First-principles data

RPBE on rescaled r2SCAN geometries run on Si2Ti in Cmcm, interstitial sulfur (S_i) diffusion, path involves Si kick-out, forming S_Si (remark: not checked against measurements; an unconverged hop may be higher) finished: energy barrier to diffusion parallel to the (010) plane uncorrected for zero-point vibrations = 0.78 eV, ZPE-corrected (010) in-plane migration barrier (ZPE from r2SCAN) = 0.75 eV